Simulation summary

- gallium(II) sulfide (R-3m), two-dimensional structure, 2L: r2SCAN CBM depth below vacuum 3.67 eV
- CuBaTeF(100) surface (P4/nmm), thickness t = 8.6 Å: PBEsol CBM depth below vacuum 1.93 eV
- Ge2Si3(100) surface (C2/m), 5.7-Å-thick slab passivated with hydrogen: PBE CBM depth below vacuum 3.36 eV
- AlInGaN3(100) surface (C2/m), thickness t = 22.5 Å: LDA CBM depth below vacuum 6.75 eV
- lithium niobate, (0001)-oriented slab, ~9 Å thick, outermost Li replaced by H: PBE CBM depth below vacuum 4.42 eV
- rhombohedral molybdenum disulfide, two-dimensional structure, 3L: LDA (remark: doubtful) CBM depth below vacuum 4.65 eV [measured: MoS2 (P63/mmc): electron affinity = 4 eV]
- zirconium germanate(100) surface (I-4m2), thickness t = 7.6 Å: PBEsol CBM depth below vacuum 3.88 eV
- fluorite CdF2 (Fm-3m), (110) surface, 3.8 Å film: r2SCAN+D3(BJ) CBM depth below vacuum 4.13 eV [measured: CdF2 (fluorite, Fm-3m): electron affinity = 4 eV (single crystal, photoemission yield)]
- niobium oxide diiodide (C2), two-dimensional structure, 1 monolayer: r2SCAN+D3(BJ) CBM depth below vacuum 4.35 eV
- Hf2TiS6 (C2/m), sheet, 2 layers: r2SCAN+D3(BJ) CBM depth below vacuum 5.62 eV
- SnSi2(11-20) surface (P3m1), 4.1-Å-thick slab passivated with hydrogen: r2SCAN+rVV10 CBM depth below vacuum 2.91 eV
- HfSSe, two-dimensional structure: r2SCAN CBM depth below vacuum 5.08 eV
- Mo2SSe3 (Pmn21), sheet, 2 layers: HSEsol (remark: doubtful) CBM depth below vacuum 4.39 eV
- diamond cubic silicon(110) surface, 5.8-Å-thick slab passivated with hydrogen: PBE CBM depth below vacuum 3.38 eV
- hafnium titanate(010) surface (Pc), thickness t = 10.5 Å: PBEsol CBM depth below vacuum 4.77 eV
- Ga5P4As(11-20) surface (R3m), thickness t = 5.9 Å: PBE CBM depth below vacuum 4.85 eV
- SbVC2 (R3m), sheet, 3 layers: SCAN (remark: doubtful) CBM depth below vacuum 5.73 eV
- ZnCdMgO3(010) surface (Cm), thickness t = 6.6 Å: PBEsol CBM depth below vacuum 4.28 eV
- hexagonal sodium phosphide(0001) surface, thickness t = 17.7 Å: HSE03 CBM depth below vacuum 2.06 eV
- GeSiO4 (C2221), (110) surface, 10.2 Å film: PW91 CBM depth below vacuum 4.44 eV
- CdZnSeTe (R3m), (11-20) surface, 6.6 Å film: PBE CBM depth below vacuum 3.96 eV
- GeSb2S4, two-dimensional structure: rev-vdW-DF2 (remark: doubtful) CBM depth below vacuum 6.10 eV
- YInN2 (I41/amd), (001) surface, 11.6 Å film: HSE06 (remark: doubtful: the step to a band edge, which was taken from another method's bands, may not hold here) CBM depth below vacuum 3.44 eV
- SnCdSrH2(11-20) surface (P3m1), thickness t = 11.9 Å: RPBE CBM depth below vacuum 3.44 eV